First-principles data

## gaseous Mo(CO)2(PF3), name: dicarbonyl(trifluorophosphine)molybdenum
binary-encounter-Bethe (BEB) theory on Hartree-Fock orbitals with an ωB97M-V threshold results
remark: not checked against measurements; Hartree-Fock's electronic state may differ from DFT's
peak total electron-impact ionization cross section: 15.9 Å²
electron energy at the peak of the ionization cross section: 92 eV

## aqueous conversion of [Zn(C3H2O4)(OH)(H2O)3]⁻ (distorted trigonal bipyramidal, singlet, ligand bound by 1 carboxyl O) to [Zn(C3H2O4)(OH)(H2O)]⁻ (tetrahedral, singlet, ligand bound by 2 carboxyl O), balanced by liquid water; ligand, in any protonation state: malonate
PBE0-D3(BJ)/SMD//B3LYP-D4 with no outer waters results
remark: not checked against measurements
standard Gibbs energy change at 25 °C: -31.0 kJ/mol

## TiN (100), bare, MoCl5 adsorbed on a full inhibitor layer of butanal (bound by butanal → C4H7O* + ½ H2; 5.6 per nm²), slab cell with a surface area of 1.78 nm²
r²SCAN+rVV10 results
remark: not checked against measurements; the adsorbed precursor is ionized, so this holds only at about one per cell
molecular adsorption energy (negative if bound): -1.50 eV

## rock-salt MgO, O vacancy, charge +1, spin 1/2, about Oh symmetry, nucleus: O with 6 Mg at 2.10 to 2.11 Å, 3.57 Å from the atom with the most spin, mean of 24 alike
PBEsol on HSE06 geometries results
isotropic ¹⁷O hyperfine coupling a: -1.33 MHz
axial ¹⁷O hyperfine coupling b (A∥ = a + 2b): -0.10 MHz
quadrupole coupling eQVzz/h of ¹⁷O: -0.04 MHz
net spin on the atom (in its Voronoi cell): 0.000 electrons

## 2H-WS2 (space group P63/mmc), Cl on S's site next to a vacancy of S, 2H polytype, at the measured lattice, charge +1, atom: W with 4 S at 2.39 Å and 1 Cl at 2.43 Å, 2.4 Å from the defect
DFT-r2SCAN results
Bader charge of W (ground state): 1.14 e
change in the Bader charge of W (from the perfect crystal): -0.22 e

## OH on an otherwise clean Pd(111) surface, molecularly adsorbed at 0.95 per nm²
RPBE results
remark: the same calculation in r2SCAN+rVV10 missed its lab check
adsorption energy (negative if bound): -2.03 eV

## La dissolved interstitially in a-Si:H with 10% H, charge state q = +1, electron chemical potential at midgap, average over the cells' most stable sites
HSE06 on r²SCAN geometries results
remark: not checked against measurements; a learned potential made the glass; the glass settled further in some cells
solution energy (against a free La atom): -5.84 eV

## electron-impact ion-pair formation from gas-phase Te(CF₃)Cl giving Te(CF₃)⁺ and Cl⁻
PBE0-D3(BJ)//ωB97X-D3(BJ) results
remark: not checked against measurements
thermochemical threshold energy at 0 K: 8.25 eV